H<sub>2</sub>O<sub>2</sub>* → OOH* + H* on Rh(111) already carrying 3.0 × 10¹⁴ PF<sub>3</sub>/cm², surface cell area 1.01 nm² by RPBE//rev-vdW-DF2 (remark: only an estimate, as no saddle converged; the clean surface's value is doubtful; further bonds break past the saddle) => energy of the transition state less that on the clean surface, both relative to the gas 0.07 eV
reaction Mo(CH2CHCH2)Cp(CO)2* → MoCp(CO)2* + CH2CHCH2* on Mo(321) precovered with 1.8 (Cp) per nm², surface cell area 1.67 nm² by r2SCAN+rVV10//rev-vdW-DF2 (remark: the same calculation in rev-vdW-DF2 missed its lab check on clean surfaces' barriers; the barrier may be far too high, as the path may not begin at the reactant's lowest pose; the clean surface was searched harder than the layer; DFT didn't follow the whole path; the clean surface's value is doubtful) => energy of the transition state less that on the clean surface, both relative to the gas 0.75 eV
step CH<sub>3</sub>CH<sub>2</sub>OH* → CH<sub>2</sub>CH<sub>2</sub>OH* + H* on hfac-precovered Ru(0001) (1.3 hfac/nm²), 1.59 nm² cell, hfac: hexafluoroacetylacetonate by RPBE//rev-vdW-DF2 (remark: the clean surface's cell may differ in width) => energy of the transition state less that on the clean surface, both relative to the gas -0.21 eV
the reaction SiHCl3* → SiCl3* + H* on Si-terminated PtSi(011) (axes b < a < c) precovered with 6.3 Cl per nm², 1.58 nm² cell by rev-vdW-DF2 (remark: this method missed its lab check on clean surfaces' barriers; the surface itself rearranges; the clean surface was searched harder than the layer) => energy of the transition state less that on the clean surface, both relative to the gas 1.18 eV